DFT results

P2O5 (C2/c) by r2SCAN -> formation energy -1.96 eV per atom [experiment: P4O10 (trigonal, metastable molecular, R3c): formation enthalpy = -2990 kJ/mol (298.15 K)]
NiCuAl3 (Cmcm) by r2SCAN -> shear modulus 87 GPa, Young's modulus 213 GPa
zinc-blende boron antimonide by HSEsol -> formation energy 0.29 eV per atom
CaTm5MgS8 (Immm) by r2SCAN -> least plasma energy over polarisations 4.07 eV, ratio of the second-greatest to the greatest of the three principal plasma energies 0.96, share of sunlight that a flat surface absorbs 53 %, transmittance of daylight through a film 200 nm thick 11 %, plasmonic quality −ε1/ε2 at 555 nm 0.00, reflectance at 555 nm 7 %
GaGeSe (P3m1) by r²SCAN+D4 -> bulk modulus 36 GPa
Cr3O5 (P-1) by r²SCAN+U -> density 4.60 g/cm³, energy above competing phases 88 meV/atom
TiFeIrAl (F-43m) by r2SCAN -> density 10.20 g/cm³, energy above competing phases -61 meV/atom, cohesive energy 5.81 eV/atom
Sn2Sb2Se5 (P-3m1) by the RPA on the rivals' mixture (on r²SCAN's orbitals) -> energy above the rivals' mixture by the RPA 45 meV per atom